1. perovskite Ti$_3$AlC: PBEsol (remark: without LO-TO splitting) highest zone-center phonon 709 cm-1
2. SnSi3C2Ge2 (Cm): r²SCAN density of states within about 0.2 eV of the Fermi level 0.027 states/eV per atom